First-principles data

Formula; Case; Theory; Remark; Result
reaction of the In2O3 model cluster In(OH)2(H2O)-OIn(OH)2(H2O) with HF2⁻ and NH4⁺ in water that breaks the In–O bond; 3 more waters included explicitly, 1 mol dm⁻³ etchant with its components already associated, metal first takes up the new ligand; ωB97M-V/C-PCM//B3LYP-D4; "this method missed its lab check; the change with temperature is unreliable; the metal has fewer neighbors than in many solids, so may react far more easily than its film; the metal may hold too few waters; ωB97M-V's barriers on metals are below measured ones; forms with a further bridge, which can be much lower, were left out"; log10(k_Eyring/s⁻¹) per bond at 80 °C with 1 mol/L pre-associated etchant 3.2
the aqueous cleavage of the Si-O bond of SiH2(SiH3)-OH (a cluster model of silicon) by water; 3 further explicit waters, in pure water, associative path; PBE0-D3(BJ)/SMD//B3LYP-D4; "this method missed its lab check; the change with temperature is unreliable"; "decadic logarithm of the Eyring–Polanyi rate per bond in s⁻¹ at 80 °C in neat water -1.6; decadic logarithm of the Eyring–Polanyi rate per bond in s⁻¹ at 160 °C in neat water -0.5"
Al–N bond cleavage in Al(OH)2(H2O)-NHAl(OH)2(H2O) (a cluster model of AlN) by NH3 in aqueous solution; 1 M etchant, 3 more waters treated explicitly, bond from the metal to the incoming group forms first; PBE0-D3(BJ)/SMD//B3LYP-D4; "this method missed its lab check; the change with temperature is unreliable; the metal has fewer neighbors than in many solids, so may react far more easily than its film; the metal may hold too few waters; ωB97M-V's barriers on metals are below measured ones; forms with a further bridge, which can be much lower, were left out"; log10 k (Eyring, per bond, k in s⁻¹, 80 °C, 1 M etchant) 3.2
SiH(SiH3)2-H + H2O2 + HF reaction in water oxidizing the Si-H bond (silicon cluster model); extra explicit H2O: 3, etchant: 1 M and preassociated, oxidation: single-step; PBE0-D3(BJ)/SMD//B3LYP-D4; "this method missed its lab check; the change with temperature is unreliable"; log10(k_Eyring/s⁻¹) per bond at 80 °C with 1 mol/L pre-associated etchant -7.9
oxidation of the Si-H bond in the SiGe cluster model SiH(GeH3)2-H by aqueous peracetic acid; 3 additional explicit water molecules, 1 M etchant, single-step oxidation; ωB97M-V/C-PCM//B3LYP-D4; this method missed its lab check; log10 k (Eyring, per bond, k in s⁻¹, 25 °C, 1 M etchant) -14.0
aqueous SiF3-OSiH3 + HF2⁻ reaction (Si–O cleavage, SiO2 cluster model); 6 additional explicit water molecules, 1 M etchant, associative mechanism; LC-ωPBE-D3(BJ)/SMD//B3LYP-D4; "this method missed its lab check; the change with temperature is unreliable"; log10 k (Eyring, per bond, k in s⁻¹, 80 °C, 1 M etchant) 6.8
the aqueous cleavage of the Si-N bond of Si(OSiH3)2(NH2)-NHSiH3 (a cluster model of silicon oxynitride) by HF with H3PO4; 3 further explicit waters, etchant at 1 mol/L, its parts already together, associative path; LC-ωPBE-D3(BJ)/SMD//B3LYP-D4; "this method missed its lab check; the change with temperature is unreliable; probably overstates the barrier, as another protonated group would leave first; ωB97M-V's Si-N barriers are far below those from measured etch rates"; "log10(k_Eyring/s⁻¹) per bond at 80 °C with 1 mol/L pre-associated etchant 1.1; log10(k_Eyring/s⁻¹) per bond at 160 °C with 1 mol/L pre-associated etchant 3.5"
the aqueous cleavage of the Y-O bond of Y(OH)2(H2O)-OSi(OH)3 (a cluster model of a silicate of Y) by F⁻; 3 further explicit waters, etchant at 1 mol/L, a path on which the metal first binds the new group; r2SCAN-D4/SMD//B3LYP-D4; "this method missed its lab check; the metal has fewer neighbors than in many solids, so may react far more easily than its film; the metal may hold too few waters; ωB97M-V's barriers on metals are below measured ones; forms with a further bridge, which can be much lower, were left out"; log10 k (Eyring, per bond, k in s⁻¹, 25 °C, 1 M etchant) 7.9